Calculated properties

1. ZrHfO4 (space group Pc), complex formed by carbon replacing oxygen and fluorine replacing oxygen, an ordered alloy, in its lowest form at each charge: DD-r2SCAN (remark: not checked against measurements) lowest principal value of the elastic dipole (positive if it expands the crystal) (charge +1, Fermi level at the valence band top) 3.6 eV, middle principal value of the elastic dipole (positive if it expands the crystal) (charge +1, Fermi level at the valence band top) 11.2 eV, highest principal value of the elastic dipole (positive if it expands the crystal) (charge +1, Fermi level at the valence band top) 15.7 eV